With PBEsol, we obtain for a V_{Ge}^{×} center (site 4 of 4) in ordered Sn0.125Ge0.875 (No. 115) (in the tin-rich limit, using a cell of 32 atoms) a formation energy of 2.31 eV.
With PBEsol, we obtain for a Li_{i}^{×} center in SrBi2O6 (No. 193) (36-atom supercell, elemental reference states) a formation energy of -2.63 eV.
With rVV10, we obtain for a W_{Mo}^{×} center (site 1 of 2) in ordered W0.25Mo0.75Se2 (No. 44) (24-atom supercell, elemental reference states) a formation energy of 0.41 eV.
Calculations on a H_{i}^{×} center in AgHS (No. 12) (24-atom supercell, elemental reference states) with r²SCAN yield a formation energy of 1.77 eV.
With HSE06, we obtain for a neutral Pd vacancy (11-fold site) in BaPd6Si4 (P-6m2) (33-atom cell, from the pure elements) (remark: doubtful: it includes the strain energy of another functional's geometry) a formation energy of 2.34 eV.
With r²SCAN, we obtain for a neutral Ag vacancy (site 2 of 4) in Ag8Al3 (C2/m) (33-atom cell, Al-rich) a formation energy of 0.68 eV.
Calculations on a V_{Au}^{×} center in Ca2AuAg (No. 225) (32-atom supercell, elemental reference states) with MACE-MPA-0 (machine-learned potential) yield a formation energy of 1.72 eV.
With PET-MAD-S 1.6 (machine-learned potential), we obtain for a V_{In}^{×} center (site 2 of 2) in In2NAs (No. 26) (32-atom supercell, elemental reference states) a formation energy of 3.27 eV.
Calculations on a V_{Pd}^{×} center in Ti6PdBi (No. 200) (32-atom supercell, elemental reference states) with PET-MAD-S 1.6 (machine-learned potential) yield a formation energy of 3.90 eV.
With HSE06, we obtain for a Vac_{C}^{×} center (site 1 of 3) in monoclinic V6C5 (No. 12) (in the carbon-rich limit, using a cell of 33 atoms) (remark: doubtful: it includes the strain energy of another functional's geometry) a formation energy of 1.62 eV.
Calculations on a La_{Sr}^{×} center in SrLa2InN (No. 123) (30-atom supercell, elemental reference states) with r2SCAN+D3(BJ)-ATM yield a formation energy of -0.54 eV.
With SevenNet-l3i5 (machine-learned potential), we obtain for a neutral Ti-on-Ni antisite (site 1 of 4) in Ti3MoNi4Si4 (Pm) (24-atom cell, from the pure elements) a formation energy of 1.21 eV.
With HSE06, we obtain for a neutral Se-on-Te antisite (site 2 of 3) in Zn6S2SeTe3 (Cm) (36-atom cell, from the pure elements) (remark: doubtful: it includes the strain energy of another functional's geometry) a formation energy of -0.62 eV.
With HSE06, we obtain for a V_{Zr}^{×} center (15-fold site) in Zr3PtN (No. 63) (30-atom supercell, elemental reference states) (remark: doubtful: it includes the strain energy of another functional's geometry) a formation energy of 4.12 eV.
Calculations on a V_{Te}^{×} center (site 3 of 8) in HfZr2PtTe8 (No. 156) (36-atom supercell, elemental reference states) with r2SCAN+D3(BJ)+SOC (remark: doubtful: it includes the strain energy of another functional's geometry) yield a formation energy of 3.00 eV.
Calculations on a V_{Se}^{×} center in Ga2SSe2 (No. 109) (30-atom supercell, elemental reference states) with r2SCAN+D4+SOC (remark: doubtful: it includes the strain energy of another functional's geometry) yield a formation energy of 2.39 eV.
Calculations on a neutral H interstitial in Sc4IrNi2 (R-3m) (28-atom cell, from the pure elements) with r²SCAN yield a formation energy of -0.66 eV.
With r2SCAN+D3(BJ)-ATM, we obtain for a neutral P vacancy (site 6 of 8) in InGa6AlP8 (P1) (32-atom cell, from the pure elements) a formation energy of 2.27 eV.
Calculations on a Cu_{i}^{×} center in Ga4Al3Sb7 (No. 146) (28-atom supercell, elemental reference states) with optB88-vdW (remark: doubtful: it includes the strain energy of another functional's geometry) yield a formation energy of 1.72 eV.
With r²SCAN, we obtain for a V_{Te}^{×} center in Ti4BTe2 (No. 87) (28-atom supercell, elemental reference states) a formation energy of 3.40 eV.
With LDA, we obtain for a V_{Mo}^{×} center (15-fold site) in Mo10Si5P (No. 5) (32-atom supercell, elemental reference states) (remark: doubtful: it includes the strain energy of another functional's geometry) a formation energy of 1.84 eV.
Calculations on a Te_{Se}^{×} center (next to 3 Zr) in ZrTiSe2Te2 (No. 156) (24-atom supercell, elemental reference states) with rev-vdW-DF2 yield a formation energy of 0.80 eV.
With HSE06, we obtain for a V_{In}^{×} center (next to 2 In and 10 Ti) in Ti5In3 (No. 65) (in the indium-rich limit, using a cell of 32 atoms) (remark: doubtful: it includes the strain energy of another functional's geometry) a formation energy of 3.19 eV.
With BEEF-vdW, we obtain for a neutral Si vacancy (14-fold site) in HfMoSi4 (P4/mmm) (24-atom cell, from the pure elements) (remark: doubtful: it includes the strain energy of another functional's geometry) a formation energy of 2.63 eV.
With PBEsol, we obtain for a neutral Cr vacancy in LuCr4Al8 (I4/mmm) (26-atom cell, from the pure elements) (remark: doubtful) a formation energy of 1.41 eV.
Calculations on a V_{As}^{×} center (site 4 of 4) in Ga2AlAs2Sb (No. 6) (24-atom supercell, elemental reference states) with PET-OMat-S (machine-learned potential) yield a formation energy of 3.17 eV.
With optB88-vdW, we obtain for a Te_{i}^{×} center in Hg2Zn5Te7 (No. 119) (28-atom supercell, elemental reference states) (remark: doubtful: it includes the strain energy of another functional's geometry) a formation energy of 1.77 eV.
With HSE06, we obtain for a neutral Cu vacancy (next to 10 Cu and 2 Ni) in CoNi2Cu5 (Pm) (32-atom cell, from the pure elements) (remark: doubtful: it includes the strain energy of another functional's geometry) a formation energy of 0.89 eV.
With PBEsol, we obtain for a V_{As}^{×} center (site 3 of 4) in BeAs2 (No. 14) (in the arsenic-rich limit, using a cell of 48 atoms) a formation energy of 2.76 eV.
With LDA, we obtain for a neutral Se vacancy (site 1 of 2) in CsRhSe2 (R3m) (28-atom cell, from the pure elements) (remark: doubtful: it includes the strain energy of another functional's geometry) a formation energy of 2.97 eV.
Calculations on a V_{Se}^{×} center (next to 1 Ga and 3 Mn) in CuMn4GaSe8 (No. 119) (28-atom supercell, elemental reference states) with r2SCAN+rVV10 (remark: doubtful: it includes the strain energy of another functional's geometry) yield a formation energy of 2.22 eV.
Calculations on a Ga_{Sb}^{×} center (next to 6 Ga) in In2Ga2PSb3 (No. 166) (32-atom supercell, elemental reference states) with vdW-DF2 (remark: doubtful: it includes the strain energy of another functional's geometry) yield a formation energy of -0.61 eV.